First-principles data

## ordered Mg$_{0.5}$Zn$_{0.5}$SiP$_{2}$ (I$\bar{4}$), (001) facet, terminated by a half layer of P over ZnSi, from the bulk band edges
DFT-HSE06 results
E$_{vac}$ − E$_{CBM}$: 4.33 eV

## w-BN (P63mc), Si on N's site, in the growth that favours it most
r2SCAN with HSE06 band edges results
remark: further charges may be stable
defect formation energy E^f for a mid-gap Fermi level: 9.45 eV

## AgGa(S$_{1-x}$Se$_{x}$)$_{2}$ (x = 0.75) (I$\bar{4}$2d), random-alloy phase
DFT-HSE06 results
theoretical band-gap energy: 1.58 eV

## Ba2ZrRuO6 (Fm-3m), dilute Cr solute
DFT-r2SCAN results
remark: it replaces Ru; with a chemical potential of -1.92 eV for the replaced atom
E$_{sol}$ relative to the pure solute element: -5.27 eV

## Sc2In4O9 (P-3c1), Mg on In's site, site 4d at 1/3 2/3 0.31
r2SCAN with HSE06 band edges results
number of unpaired electrons in the +2 charge state: 1
number of unpaired electrons in the +1 charge state: 0.00
number of unpaired electrons in the 0 charge state: 1
number of unpaired electrons in the -1 charge state: 0.00

## Co$_{x}$Sc$_{1-x}$Pt$_{3}$ (x = 0.5) (Pm$\bar{3}$m), random-alloy phase
DFT-r2SCAN results
average magnitude of the local Co spin moment (atomic spheres): 2.34 Bohr magnetons
average magnitude of the local Pt spin moment (atomic spheres): 0.16 Bohr magnetons

## double perovskite Ca$_{2}$ScSbO$_{6}$, substitutional Li on the Ca site, growth conditions giving the lowest defect formation energy
r2SCAN with HSE06 band edges results
remark: further charges may be stable
formation energy at the VBM for charge state +1: 2.13 eV
formation energy at the VBM for charge state 0: 1.95 eV
formation energy at the VBM for charge state -1: 3.09 eV

## Ga3 O7 P1 (R3m), substitutional Al on the Ga site
r2SCAN with HSE06 band edges results
zero-phonon line energy E$_{ZPL}$ for capture of an electron by the defect with charge +1: 4.34 eV
Franck–Condon shift for electron capture at charge +1: 1.47 eV
mean phonon energy of the q → q − 1 electron-capture transition with q = +1: 61 meV
Huang–Rhys factor (lower bound) for electron capture in the +1 charge state: 24.1
configuration-coordinate crossing-point barrier for electron capture by the +1 charge state: 1.39 eV
emission peak energy for radiative electron capture in charge state +1: 2.87 eV